Calculated properties

With RPBE, we obtain for the (11$\bar{2}$0) face of Ga$_{2}$AlN$_{3}$ in #156 (film thickness 4.8 Å) (remark: doubtful: it includes the strain energy of another functional's geometry) an E$_{surf}$ of 1.75 J/m2.
Calculations on the (100) face of Zn$_{5}$S$_{2}$Se$_{2}$Te in #119 (film thickness 6.1 Å) with PET-OMat-S (machine-learned potential) yield an E$_{surf}$ of 0.33 J/m2.
With PET-OMat-S (machine-learned potential), we obtain for the (11$\bar{2}$0) face of AlVC$_{2}$ in #186 (film thickness 8.2 Å) an E$_{surf}$ of 1.94 J/m2.
With PBEsol, we obtain for the (100) face of Ta$_{2}$NbC$_{3}$ in #12 (film thickness 6.7 Å) an E$_{surf}$ of 1.83 J/m2.
With r2SCAN+rVV10, we obtain for the (110) face of rutile HfO$_{2}$ in #136 (film thickness 6.9 Å) an E$_{surf}$ of 1.19 J/m2.
With r2SCAN, we obtain for the (010) face of TaW in #67 (film thickness 11.5 Å) an E$_{surf}$ of 2.96 J/m2.
Calculations on the (110) face of cubic CdS in #216 (film thickness 18.8 Å) with PET-OMat-S+D3(BJ) (machine-learned potential) yield an E$_{surf}$ of 0.56 J/m2.
With MACE-MPA-0 (machine-learned potential), we obtain for the (001) face of β-TaNO in #14 (film thickness 10.1 Å) an E$_{surf}$ of 1.40 J/m2.
With MACE-MPA-0 (machine-learned potential), we obtain for the (11$\bar{2}$0) face of trigonal Y$_{2}$O$_{2}$S (film thickness 3.8 Å) an E$_{surf}$ of 1.01 J/m2.
With AM05, we obtain for the (10$\bar{1}$0) face of NiCuSb$_{2}$ in #164 (film thickness 14.0 Å) an E$_{surf}$ of 0.94 J/m2.
With r2SCAN+D3(BJ), we obtain for the (0001) face of hcp La (film thickness 9.1 Å) (remark: doubtful: it includes the strain energy of another functional's geometry) an E$_{surf}$ of 0.93 J/m2.
Calculations on the (100) face of GaAl in #12 (film thickness 18.9 Å) with r2SCAN (remark: doubtful: it includes the strain energy of another functional's geometry) yield an E$_{surf}$ of 0.65 J/m2.